Pd5Se4 (P21/c) | DFT-r2SCAN | enthalpy of formation -0.3 eV/atom